First-principles data

In2TeS5 (P1) by r2SCAN+rVV10 => smallest principal effective mass of holes 1.73 m_0, highest hole effective mass in any crystal direction 7.01 m_0, depth of the highest opposite-spin valence state below the valence band maximum 0.00 eV, separation ΔE between the top valence band and the next lower band at the hole band edge 0.24 eV